DFT-LDA gives iron monosulfide [P4/nmm] a density of states within about 0.4 eV of the Fermi level of 0.656 states/eV per atom.
DFT (PBEsol) predicts that ordered ScNbSn0.5Ge0.5 [Imma] has a density of states within about 0.4 eV of the Fermi level of 0.784 states/eV per atom and a highest zone-centre vibration of the computed cell of 264.9 cm⁻¹.
DFT-LDA predicts that Zr4Sc2C3 [C2/m] has a density of states within about 0.4 eV of the Fermi level of 0.716 states/eV per atom.
HSE06 hybrid DFT gives TaAsS [P21/c] a density of states within about 0.4 eV of the Fermi level of 0.421 states/eV per atom.
r2SCAN meta-GGA predicts that CaMg2Pt2 [I4/mmm] has a density of states within about 0.4 eV of the Fermi level of 0.319 states/eV per atom.
HISS gives LaPtInGa2 [F222] a density of states within about 0.4 eV of the Fermi level of 0.362 states/eV per atom.
DFT (PBEsol) predicts that Co2AgAl2 [C2/m] has a density of states within about 0.4 eV of the Fermi level of 0.810 states/eV per atom, a spin polarisation near the Fermi level of -47.13 % and a largest spin moment on one atom of 1.331 μB.
r²SCAN+D4 predicts that BaAlP2O8 [P-3m1] has a density of states within about 0.4 eV of the Fermi level of 0.496 states/eV per atom.
r2SCAN meta-GGA predicts that Ni5PtRh2 [I4/mmm] has a density of states within about 0.4 eV of the Fermi level of 1.157 states/eV per atom, a spin polarisation near the Fermi level of -58.28 %, a highest zone-centre vibration of the computed cell of 279.4 cm⁻¹ and a largest spin moment on one atom of 0.987 μB.
HISS predicts that TiRh [Cmmm] has a density of states within about 0.4 eV of the Fermi level of 0.409 states/eV per atom.
HSE06 hybrid DFT predicts that TaNiPtZn [F222] has a density of states within about 0.4 eV of the Fermi level of 0.504 states/eV per atom.
optB88-vdW gives ordered Hf1.5Ti2.5In [C2] a density of states within about 0.4 eV of the Fermi level of 1.272 states/eV per atom.
DFT-LDA gives CoNi3Ga4Ge4 [I-42m] a density of states within about 0.4 eV of the Fermi level of 0.506 states/eV per atom.
SCAN gives In4N3Sb [Pmm2] a density of states within about 0.4 eV of the Fermi level of 0.162 states/eV per atom.
DFT (PBEsol) gives LiIn3Mn4Sn4 [I4mm] a density of states within about 0.4 eV of the Fermi level of 0.659 states/eV per atom, a spin polarisation near the Fermi level of -17.37 %, a shear modulus (Hill average) of 28.66 GPa, a Young's modulus (Hill average) of 71.81 GPa, a highest zone-centre vibration of the computed cell of 326.9 cm⁻¹ and a largest spin moment on one atom of 3.009 μB.
TM gives VRh [Cmcm] a density of states within about 0.4 eV of the Fermi level of 0.897 states/eV per atom.